Simulation summary

optB88-vdW//rev-vdW-DF2 run on N(CH3)2(ads) → CH3NCH2(ads) + H(ads) on HfN(100) with mixed Hf/N termination (remark: not checked against measurements; the program warned about an electronic state) finished: ΔE of reaction with adsorbates at infinite separation = 0.03 eV
optB88-vdW//rev-vdW-DF2 run on the reaction cyclo[C(CH2CH3)CHCH(O)CHCHCH]* → PhEt* + O* on Mo(111), PhEt: ethylbenzene (remark: not checked against measurements) finished: ΔE of reaction with adsorbates at infinite separation = -1.12 eV
rev-vdW-DF2 run on the reaction CHCHCCH* + O* → CHCHCC* + OH* on Ru(10-15) (remark: not checked against measurements) finished: ΔE of reaction with adsorbates at infinite separation = 0.14 eV
optB88-vdW//rev-vdW-DF2 run on H atom transfer from adsorbed CHOH to the Al-terminated RuAl(100) surface, leaving COH* (remark: not checked against measurements) finished: ΔE of reaction with adsorbates at infinite separation = 0.50 eV
HSE06-D3(BJ)//r²SCAN+rVV10 run on amorphous HfO2 with 6.7 OH per nm², reaction O-H* + Hf(MeCp)2Me(OMe) → O-Hf(MeCp)2(OMe)* + CH4 (Hf(MeCp)2Me(OMe) = methoxo(methyl)bis(methylcyclopentadienyl)hafnium) at a full inhibitor layer of butanethiol (bound by BuSH + OH* → C4H9S* + H2O; 3.3 per nm²), 1.19 nm² cell (remark: not checked against measurements; a surface atom is drawn up, over an unknown barrier; one patch of a glass that a learned potential made) finished: E(adsorbed products) − E(separated reactants) = -0.67 eV
optB88-vdW//r²SCAN+rVV10 run on a-Al2O3 with a surface OH coverage of 7.2 per nm², reaction Ru(tmm)(CO)3 → Ru(tmm)(CO)2* + CO (Ru(tmm)(CO)3 = tricarbonyl(trimethylenemethane)ruthenium) at a full inhibitor layer of acetic acid (bound by AcOH + OH* → C2H3O2* + H2O; 5.4 per nm²), 1.11 nm² cell (remark: not checked against measurements; a surface atom is drawn up, over an unknown barrier; one patch of a glass that a learned potential made; the reference layer relaxed to a lower form; the slab has a lower form) finished: E(adsorbed products) − E(separated reactants) = 1.60 eV, reaction energy from the separated reactants to the separated products = 1.82 eV
rev-vdW-DF2//r²SCAN+rVV10 run on Re(0001) with 8.6 F per nm² on its terrace, etch step *ReF5 + *F → ReF6(g) (the Re is an adatom, and takes F from the terrace), 1.05 nm² cell (remark: not checked against measurements) finished: reaction energy with the adsorbed products as the final state = 1.25 eV, energy change to the adsorbed product in its lowest-energy binding mode found = 1.27 eV
ωB97M-V//r²SCAN+rVV10 run on a-SiO2 with a surface OH coverage of 4.1 per nm², reaction O-H* + SiH2(NEt2)2 → O-SiH(NEt2)2* + H2 (SiH2(NEt2)2 = bis(diethylamino)silane), 1.45 nm² cell (remark: not checked against measurements; one patch of a glass that a learned potential made; the slab has a lower form) finished: E(adsorbed products) − E(separated reactants) = -2.06 eV, reaction energy from the separated reactants to the separated products = -1.98 eV, by-product desorption energy = 0.08 eV
rev-vdW-DF2//r²SCAN+rVV10 run on H-capped silicon (100)-(2×1) surface, one H on each atom of the dimers, reaction Si-H* + MoCp2H2 → Si-MoH2(C5H5)* + CpH (MoCp2H2 = bis(cyclopentadienyl)dihydridomolybdenum), 1.18 nm² cell (remark: not checked against measurements) finished: E(adsorbed products) − E(separated reactants) = 0.61 eV, reaction energy from the separated reactants to the separated products = 1.87 eV, annealed-surface reaction energy, separated reactants to separated products = 0.72 eV, by-product desorption energy = 1.26 eV
optB88-vdW//rev-vdW-DF2 run on surface reaction AlCl(ads) + H(ads) → Al(ads) + HCl(ads) on Cu(111) (remark: this method puts whole depositions too far uphill) finished: ΔE of reaction with adsorbates at infinite separation = 1.98 eV
ωB97M-V//r²SCAN+rVV10 run on hydroxylated monoclinic ZrO2(-111), with 4.5 bridging OH per nm², reaction O-H* + Ru(tmm)(CO)3 → O-Ru(CO)3(tmm·H)* (Ru(tmm)(CO)3 = tricarbonyl(trimethylenemethane)ruthenium), 1.33 nm² cell (remark: not checked against measurements) finished: E(adsorbed products) − E(separated reactants) = -0.47 eV
optB88-vdW//rev-vdW-DF2 run on reaction Si3H8* → SiH3SiHSiH3* + H* on Si-terminated CoSi2(111) precovered with 6.3 CH2CHCH2 per nm², 1.12 nm² cell (remark: not checked against measurements; the surface itself rearranges; an adsorbed state may be short-lived; the search may have missed a lower arrangement of the layer) finished: ΔE of reaction with adsorbates at infinite separation = 1.25 eV
r²SCAN+rVV10 run on hydrogenated amorphous silicon carbide (SiC:H) with 42% H (modelled as Si40C44H60), reaction Si-CH3 + H2 → Si-H + CH4 of one molecule with one Si-CH3 bond, mean over 3 typical bonds (remark: this method missed its lab check on reaction energies; the glass is a bond-switching model) finished: reaction energy (relative to the gas-phase molecule and pristine glass, by-product in the gas phase, negative if exothermic) = -0.19 eV
RPBE//r²SCAN+rVV10 run on Ti(0001) with 3.4 F per nm² on its terrace, etch step *TiF2 + *F → TiF3(g) (the Ti is an adatom, and takes F from the terrace), 1.19 nm² cell (remark: not checked against measurements; its electronic state is in doubt; r2SCAN+rVV10's magnetism here may be an artefact; the open-shell product is less sure) finished: ΔE_rxn (to separated products) = 2.69 eV, E_des of the gaseous product = 2.15 eV, desorption energy of the gas-phase product from its most stable adsorbed configuration found = 2.55 eV
RPBE//rev-vdW-DF2 run on decomposition of CH3O* into HCHO* and H* over the Mo/Si-terminated (110) facet of MoSi2 in its tetragonal phase (remark: not checked against measurements) finished: ΔE of reaction with adsorbates at infinite separation = 0.34 eV
optB88-vdW//rev-vdW-DF2 run on surface reaction C2H5_ads → CH3CH_ads + H_ads on single-crystal Rh(211) (remark: not checked against measurements) finished: ΔE of reaction with adsorbates at infinite separation = -0.19 eV
r²SCAN+rVV10//rev-vdW-DF2 run on the reaction CO2* → CO* + O* on Ir(111) precovered with 9.7 O per nm², 1.03 nm² cell (remark: not checked against measurements; the layer rearranges into a higher form than its reference, and a lower one may exist; the search may have missed a lower arrangement of the layer) finished: ΔE of reaction with adsorbates at infinite separation = 0.79 eV
RPBE//r²SCAN+rVV10 run on Si0.5Ge0.5(100)(2×1) with one H per dimer atom, etch step H(g) → H (on its neighbour Ge), with the surface's Ge-Ge parted (the first reaction of H• near the Si-Ge back bond of (*Ge)(*Si)SiH2; once the site has reacted with 1 H2), at a site where one Ge atom starts bonded to Si at 2.39, Ge at 2.43, Ge at 2.44, Ge at 2.45 Å, 1.22 nm² cell (remark: not checked against measurements; one random arrangement of the alloy) finished: reaction energy ΔEr from the isolated reactants to the product = -0.82 eV
r²SCAN+rVV10 run on a-MoO3 with 4.1 OH/nm² (Mo native oxide model), reaction O-H* + Hf(NO3)4 → O-Hf(NO3)3* + HNO3, 1.46 nm² cell (remark: not checked against measurements; a structure isn't fully relaxed; one patch of a glass that a learned potential made) finished: reaction energy from the separated reactants to the separated products = -0.55 eV
RPBE//rev-vdW-DF2 run on Ti(CH3)Cl2* + AlH3Cl* -> TiH(CH3)Cl2* + AlH2Cl* on γ-TiAl(110) with Al termination (remark: this method puts whole depositions too far uphill; may include the slab's own magnetism; a bond is so stretched that an adsorbate may be little more than its pieces) finished: ΔE of reaction with adsorbates at infinite separation = -0.21 eV
optB88-vdW//rev-vdW-DF2 run on CH3NH(ads) → CH3N(ads) + H(ads) on Ti5Si3(0001) with mixed Si/Ti termination (remark: not checked against measurements; the program warned about an electronic state) finished: ΔE of reaction with adsorbates at infinite separation = -1.88 eV
r²SCAN+rVV10//rev-vdW-DF2 run on reaction CN* → C* + N* on Si/Ti-terminated C54-TiSi2(131) (axes a < b < c) (remark: not checked against measurements; the surface itself rearranges) finished: ΔE of reaction with adsorbates at infinite separation = -0.65 eV
r²SCAN+rVV10//rev-vdW-DF2 run on decomposition of surface-bound AlH(CH3)2Cl to surface-bound AlH(CH3)Cl and CH3 on aluminum-terminated Al3Ti(110) (remark: this method puts whole depositions too far uphill) finished: ΔE of reaction with adsorbates at infinite separation = 0.01 eV
optB88-vdW//rev-vdW-DF2 run on surface reaction TaF5_ads + Al_ads → TaF4_ads + AlF_ads on Al-terminated Al3Ta(110) (remark: this method puts whole depositions too far uphill) finished: ΔE of reaction with adsorbates at infinite separation = 0.12 eV
RPBE//r²SCAN+rVV10 run on bare TiN(100) surface, etch step CCl4(g) → CCl3 (on 2 Ti) + Cl (on 1 Ti), where the CCl3 is held only through its Cl, with no bond from its C to the surface (CCl4 breaking its C-Cl bond), 1.16 nm² cell (remark: not checked against measurements; a far lower form of the product probably exists) finished: reaction energy ΔEr from the isolated reactants to the product = -1.44 eV
r²SCAN+rVV10//rev-vdW-DF2 run on breakdown of CH3C(CH2)(CH3)N already adsorbed on tungsten (110) into CH3C(CH3)N* and CH2* (remark: not checked against measurements) finished: ΔE of reaction with adsorbates at infinite separation = -0.45 eV
RPBE//r²SCAN+rVV10 run on β-Si3N4(0001) surface with 6.0 NH2/nm² and 6.0 NH/nm², reaction Hf-N-H* + Si2Cl6 → Hf-N-Si(SiCl3)Cl2* + HCl (next cycle's ligand exchange; following N-H* + HfCl4 → N-HfCl3* + HCl and then N-HfCl3* + NH3 → N-HfCl2(NH2)* + HCl and then N-HfCl2(NH2)* + NH3 → N-HfCl(NH2)2* + HCl and then N-HfCl(NH2)2* + NH3 → N-Hf(NH2)3* + HCl; the grafted Hf is bonded to one N and two NH2 of the surface; SiCl3 = trichlorosilyl), 1.50 nm² cell (remark: not checked against measurements; the by-product is still bonded) finished: ΔE_rxn from the separated reactants to the adsorbed products, prior to desorption = 0.58 eV, product desorption energy = -0.35 eV
optB88-vdW//rev-vdW-DF2 run on surface reaction Al(CH3CH(CH2)CH3)(acac)(ads) → Al(acac)(ads) + CH3CH(CH2)CH3(ads) on the Al/Ni termination of NiAl(110), acac: acetylacetonate (remark: this method puts whole depositions too far uphill) finished: ΔE of reaction with adsorbates at infinite separation = 0.80 eV
r²SCAN+rVV10 run on Si2N2O glass, reaction Si-N + HBr → Si-Br + H-N of one molecule with one Si-N bond, lowest found in a search over such bonds (remark: this method missed its lab check on reaction energies; a learned potential made the glass) finished: ΔEr with respect to the isolated gas molecule and the empty glass host (exothermic if < 0) = -0.94 eV
r²SCAN+rVV10//rev-vdW-DF2 run on NbBr* + H* → Nb* + HBr* step on the Si-terminated (10-12) facet of NbSi2 (remark: this method puts whole depositions too far uphill; the surface itself rearranges) finished: ΔE of reaction with adsorbates at infinite separation = 2.49 eV
rev-vdW-DF2//r²SCAN+rVV10 run on bare a-InGaZnO4, reaction H2 → H* + H* (dissociative adsorption), 1.16 nm² cell (remark: not checked against measurements; a product with both H on O may be much lower; one patch of a glass that a learned potential made) finished: ΔE from reactants at infinite separation to product = -0.49 eV
rev-vdW-DF2 run on surface reaction HCOO_ads → CO2_ads + H_ads on single-crystal Co(0001) (remark: not checked against measurements) finished: ΔE of reaction with adsorbates at infinite separation = 0.27 eV